Calculated properties

wurtzite AlN [P63mc], Ca on Al's site next to Ca on Al's site, charge 0, spin 1, about C1 symmetry, nucleus: Al with 4 N at 1.84 to 1.89 Å, 1.84 Å from the atom with the most spin, mean of 2 alike by hybrid DFT (HSE06) => ²⁷Al CQ 4.39 MHz, EFG asymmetry parameter η 0.68, Voronoi atomic spin population ρ -0.002 electrons, integrated s spin density inside the atomic PAW sphere -0.003 electrons, PAW-sphere p spin population of the atom -0.006 electrons, atomic d spin population ρd (PAW sphere) 0.004 electrons
α-Al2O3 [R-3c], Cu-Ga pair (Cu(i)–Ga(Al)), charge +2, spin 1/2, about C1 symmetry, nucleus: Al with 6 O at 1.81 to 2.00 Å and 1 Cu at 2.24 Å, 2.24 Å from the atom with the most spin by DD-PBE0 on HSE06 geometries => ²⁷Al CQ -1.62 MHz, Voronoi atomic spin population ρ -0.004 electrons